Calculated properties

Calculations on the NiTeO₄(110) surface (space group Imma, No. 74) (film 4.3 angstroms in thickness) with HISS (remark: not the ground state) yield an electron affinity (EA) of 4.3 eV.
Calculations on a sheet of Mo2Se3Te (space group Pm) (1 layer) with rMS-RPBEl (remark: doubtful) yield an electron affinity (EA) of 5.0 eV.
Calculations on the (11-20) surface of Al4P3As (space group P3m1) (5.8 Å film) with r²SCAN yield an electron affinity (EA) of 4.4 eV.
With r2SCAN+SOC, we obtain for the CoCsF₃(112̄0) surface (space group P6₃/mmc, No. 194) (film 6.2 angstroms in thickness) an electron affinity (EA) of 3.3 eV.
With r²SCAN, we obtain for the (010) surface of LaSeO3F (space group P21/m) (7.4 Å film) (remark: doubtful: the cells may differ in a second way, such as a distortion that only some of them made, so their differences needn't come from the stated change) an electron affinity (EA) of 2.0 eV.
With PBEsol, we obtain for the Sn₂CdPbTe₄(010) surface (space group C2/m, No. 12) (film 4.4 angstroms in thickness) an electron affinity (EA) of 3.8 eV.
Calculations on the InCsBr₃(010) surface (space group P1̄, No. 2) (film 15.0 angstroms in thickness) with TPSS yield an electron affinity (EA) of 2.9 eV.
Calculations on a 2D sheet of ordered Hf₀.₇₅Ti₀.₂₅Se₂ (space group R3̄m, No. 166) (layer count 1) with LDA yield an electron affinity (EA) of 5.5 eV.
Calculations on the (110) surface of Pb3SnSe4 (space group P4/mmm) (12.1 Å film) with LDA yield an electron affinity (EA) of 3.6 eV.
Calculations on a 2D sheet of RhTeBr with r²SCAN yield an electron affinity (EA) of 4.4 eV.
With HSE06, we obtain for a neutral Zr vacancy in a sheet of Zr2TiS6 (27-atom cell) (remark: doubtful) an electron affinity (EA) of 5.2 eV.
With HSE06, we obtain for the (100) surface of BaSrSi (space group Pnma) (16.8 Å film) an electron affinity (EA) of 1.5 eV.
With HISS, we obtain for the (100) surface of Si2CSn (space group Fmm2) (9.2 Å film) an electron affinity (EA) of 4.0 eV.
With HISS+SOC, we obtain for the ordered InP₀.₆Sb₀.₄(100) surface (space group C2, No. 5) (film 9.7 angstroms in thickness) an electron affinity (EA) of 3.2 eV.
With PBEsol, we obtain for the O3-type sodium cobalt oxide(112̄0) surface (film 8.7 angstroms in thickness) (remark: doubtful) an electron affinity (EA) of 3.5 eV.
With PBEsol, we obtain for the Ca₃SiO₄Br₂(010) surface (space group P1̄, No. 2) (film 14.6 angstroms in thickness) an electron affinity (EA) of 1.9 eV.
With r²SCAN, we obtain for the ordered In₀.₅Ga₀.₅S(010) surface (space group P2₁/m, No. 11) (film 11.0 angstroms in thickness) an electron affinity (EA) of 3.6 eV.
Calculations on the ordered BaSe₀.₅Te₀.₅(112̄0) surface (space group R3̄m, No. 166) (film 4.8 angstroms in thickness) with HSE06 yield an electron affinity (EA) of 1.7 eV.
With r²SCAN, we obtain for the ordered Sc₀.₄In₀.₆N(112̄0) surface (space group R3m, No. 160) (film 3.5 angstroms in thickness) an electron affinity (EA) of 3.0 eV.
Calculations on the TiCsO₆I(112̄0) surface (space group P312, No. 149) (film 7.8 angstroms in thickness) with HISS+SOC yield an electron affinity (EA) of 4.6 eV.
Calculations on a slab model of the (100) surface of CdCsAs (about 9 Å thick, orientation given in the ordered crystal's axes, with bismuth in place of the outermost arsenic) with HISS yield an electron affinity (EA) of 2.4 eV.
With vdW-DF-cx, we obtain for the Y₂MgBaO₅(100) surface (space group Immm, No. 71) (film 5.6 angstroms in thickness) an electron affinity (EA) of 1.3 eV.
Calculations on the Al₂NP(110) surface (space group Pmc2₁, No. 26) (film 12.0 angstroms in thickness) with HLE17 yield an electron affinity (EA) of 4.3 eV.
With HSE12, we obtain for the Ag₃PSe₄(100) surface (space group Pmn2₁, No. 31) (film 11.8 angstroms in thickness) an electron affinity (EA) of 3.8 eV.